W5S7Se3, N substituting for S (site 3 of 7) in a sheet, 1 in 14 | r²SCAN (remark: doubtful) | total spin moment per cell 0.333 μB | maximum local spin moment 0.064 μB
AlSCl (P21/m), Zn substituting for Al, 1 in 8 | rVV10 | total spin moment per cell 1 μB | maximum local spin moment 0.381 μB
ScSb3Se3Te3 (Cm), Pb substituting for Sb (site 2 of 3), 1 in 9 | DD-RSH-CAM (remark: doubtful) | total spin moment per cell 0.500 μB | maximum local spin moment 0.079 μB
KFeTi2O6 (C2/c), F substituting for O (site 3 of 3), 1 in 24 | PBEsol (remark: not the ground state) | total spin moment per cell 19 μB | maximum local spin moment 3.539 μB
InNH₅OF₄ (P1̄), neutral H vacancy (site 2 of 5), 24-atom cell | TASK | total spin moment per cell 0.999 μB | maximum local spin moment 0.811 μB
Cs₂CaCd₂O₄ (C2/m), substitutional N impurity at the O site (6-fold site), 1 in 12 | PBEsol | total spin moment per cell 1 μB | maximum local spin moment 0.701 μB
InSiTe₃ (P3̄1m), substitutional Tl impurity at the Si site, 25% Tl | LDA (remark: doubtful) | total spin moment per cell 0.000 μB | maximum local spin moment 0.000 μB
Ca₂MnBr₆, neutral Ca vacancy in a sheet, 27-atom cell | MS1 | total spin moment per cell 13 μB | maximum local spin moment 4.528 μB
InGa₃N₄ (P3m1), neutral Ga vacancy (site 1 of 6), 48-atom cell | PBEsol (remark: doubtful: the moment doesn't fit the electron count, so bands are partly filled on this k-mesh) | total spin moment per cell 2.756 μB | maximum local spin moment 0.504 μB
K₃H₂GeNO₃ (P1̄), neutral N vacancy, 40-atom cell | LDA (remark: doubtful: the moment doesn't fit the electron count, so bands are partly filled on this k-mesh) | total spin moment per cell 0.845 μB | maximum local spin moment 0.208 μB
K₂FeGeTe₄ (I4̄2m), neutral K vacancy, 32-atom cell | PBEsol (remark: doubtful: the moment doesn't fit the electron count, so bands are partly filled on this k-mesh) | total spin moment per cell 16.03 μB | maximum local spin moment 3.233 μB
wolframite indium orthotantalate (P2/c), substitutional Mo impurity at the Ta site, 1 in 4 | r2SCAN+D3(BJ) | total spin moment per cell 1 μB | maximum local spin moment 0.558 μB